DFT results

With MACE-MPA-0+D3(BJ) (machine-learned potential), we obtain for neutral antisite Hg on the Zn sublattice in trigonal ordered Hg0.5Zn0.5S in P3m1, trigonal (36-atom supercell, elemental reference states) a formation energy of 1.2 eV.

Calculations on a neutral Mg monovacancy in tetragonal CdMg2O3 in I-4m2, tetragonal (30-atom supercell, elemental reference states) with SevenNet-0 (machine-learned potential) yield a formation energy of 7.8 eV.

Calculations on a neutral Al vacancy in Al2PAs in R-3m (52-atom cell, from the pure elements) with DFT-LDA (remark: doubtful: it includes the strain energy of another functional's geometry) yield a formation energy of 1.8 eV.

Calculations on a neutral In monovacancy in trigonal ordered In0.5Ga0.5P in P3m1, trigonal (36-atom supercell, elemental reference states) with WC (remark: doubtful: it includes the strain energy of another functional's geometry) yield a formation energy of 3.6 eV.

With DFT (PBEsol), we obtain for a neutral In monovacancy (site 1 of 3) in trigonal In3GaAl2P6 in P3m1, trigonal (36-atom supercell, elemental reference states) (remark: doubtful) a formation energy of 3.7 eV.

Calculations on a neutral N interstitial in monoclinic Ge2SiN4 in Cc, monoclinic (28-atom supercell, elemental reference states) with DFT-LDA (remark: doubtful: it includes the strain energy of another functional's geometry) yield a formation energy of 3.2 eV.

Calculations on neutral antisite Al on the Cu sublattice (next to 8 Al, 5 Cu and 1 Rh) in orthorhombic RhCu5Al6 in Pmmm, orthorhombic (24-atom supercell, elemental reference states) with r2SCAN meta-GGA (remark: doubtful: it includes the strain energy of another functional's geometry) yield a formation energy of 1.3 eV.

Experimentally, Pt (fcc, Fm-3m) has a vacancy formation energy of 1.51 eV. Calculations on a neutral Pt vacancy in platinum (27-atom supercell, elemental reference states) with MACE-MPA-0 (machine-learned potential) yield a formation energy of 0.8 eV.

Calculations on a neutral Si-on-Ge antisite (site 3 of 5) in SiGe in Cm (30-atom cell, Ge-rich) with PET-OMat-S (machine-learned potential) yield a formation energy of 0.0 eV.

Calculations on a neutral Si monovacancy (next to 2 C) in orthorhombic disilicon carbide in Imm2, orthorhombic (30-atom supercell, Si-rich conditions) with MACE-MPA-0 (machine-learned potential) yield a formation energy of 0.8 eV.

With DFT (PBEsol), we obtain for a neutral N vacancy (site 3 of 4) in TaNb5C2N4 in P1 (24-atom cell, from the pure elements) a formation energy of 2.7 eV.

With r2SCAN meta-GGA, we obtain for neutral antisite B on the P sublattice in rhombohedral GaBPAs in R3m, rhombohedral (28-atom supercell, elemental reference states) (remark: doubtful: it includes the strain energy of another functional's geometry) a formation energy of 2.2 eV.

Calculations on a neutral N monovacancy (next to 6 Sc) in monoclinic ordered Sc0.75In0.25N in C2/m, monoclinic (32-atom supercell, elemental reference states) with SevenNet-l3i5 (machine-learned potential) yield a formation energy of 3.8 eV.

With DFT (PBE), we obtain for a neutral F monovacancy in tetragonal Cu2NF in P-4m2, tetragonal (32-atom supercell, elemental reference states) a formation energy of 3.2 eV.

With DFT (PBE), we obtain for a neutral In vacancy (next to 2 As and 2 P) in In3P2As in Cm (30-atom cell, from the pure elements) (remark: doubtful) a formation energy of 3.6 eV.

Calculations on a neutral Si monovacancy (next to 1 C) in rhombohedral Si3C in R-3m, rhombohedral (32-atom supercell, Si-rich conditions) with r2SCAN meta-GGA yield a formation energy of 0.4 eV.

With PET-OMat-S (machine-learned potential), we obtain for a neutral Se vacancy in 1T-PtSe2 in P-3m1 (27-atom cell, Pt-rich) (remark: doubtful: it includes the strain energy of another functional's geometry) a formation energy of 1.1 eV.

With PBE+D3(BJ), we obtain for a neutral S interstitial in hexagonal hafnium(IV) sulfide in P63mc, hexagonal (24-atom supercell, Hf-rich conditions) a formation energy of 3.7 eV.

Calculations on neutral antisite Rh on the Ir sublattice (site 1 of 2) in orthorhombic RhIr3O8 in Cmmm, orthorhombic (24-atom supercell, elemental reference states) with PET-OMat-S (machine-learned potential) yield a formation energy of -0.2 eV.

With DFT (PBE), we obtain for a neutral P interstitial in orthorhombic cadmium diphosphide (24-atom supercell, Cd-rich conditions) a formation energy of 2.1 eV.

With DFT (PBEsol), we obtain for a neutral In monovacancy (site 1 of 2) in trigonal ordered In0.5Ga0.5N in P3m1, trigonal (+2.4% biaxial strain in the (0001) plane of the ordered structure, 32-atom supercell, referenced to the pure elements) a formation energy of 6.2 eV.

With AM05, we obtain for a neutral W monovacancy (site 1 of 2) in trigonal TaW2Mo2N5 in P3m1, trigonal (40-atom supercell, elemental reference states) (remark: doubtful: it includes the strain energy of another functional's geometry) a formation energy of -0.9 eV.

With DFT-LDA, we obtain for neutral interstitial O in cubic indium mononitride in F-43m, cubic (32-atom supercell, In-rich conditions) (remark: doubtful: it includes the strain energy of another functional's geometry) a formation energy of 0.3 eV.

Calculations on a neutral In vacancy (site 1 of 2) in In2GaAlSb4 in R3m (32-atom cell, from the pure elements) with MACE-MPA-0 (machine-learned potential) yield a formation energy of 1.3 eV.

With DFT-LDA, we obtain for neutral interstitial H in rhombohedral ordered Ge0.125Si0.875 in R3m, rhombohedral (32-atom supercell, Ge-rich conditions) a formation energy of 1.3 eV.

Calculations on neutral interstitial H in trigonal TiMo7N8 in P3m1, trigonal (32-atom supercell, elemental reference states) with r2SCAN meta-GGA yield a formation energy of 1.9 eV.

Calculations on neutral interstitial F in trigonal tellurium in P3121, trigonal (27-atom supercell, elemental reference states) with PET-MAD-S 1.6+D3(BJ) (machine-learned potential) yield a formation energy of -1.7 eV.

Calculations on a neutral C monovacancy in tetragonal Si2CGe in P-4m2, tetragonal (32-atom supercell, elemental reference states) with PET-MAD-S 1.6 (machine-learned potential) yield a formation energy of 1.2 eV.

Calculations on neutral antisite Ru on the Sb sublattice in cubic Ru3Sb in Pm-3m, cubic (32-atom supercell, Sb-rich conditions) with DFT (PBEsol) yield a formation energy of -2.1 eV.

With r2SCAN+D4, we obtain for neutral antisite Cd on the Zn sublattice (site 3 of 4) in trigonal ordered Cd0.5Zn0.5S0.75Se0.25 in P3m1, trigonal (48-atom supercell, elemental reference states) a formation energy of 0.2 eV.

Calculations on a neutral Te monovacancy in chalcopyrite silver indium ditelluride (32-atom supercell, elemental reference states) with r2SCAN meta-GGA yield a formation energy of 2.0 eV.

With PET-OMat-S (machine-learned potential), we obtain for a neutral Ag-on-In antisite in double perovskite Cs2AgInBr6 in Fm-3m (40-atom cell, from the pure elements) a formation energy of 2.5 eV.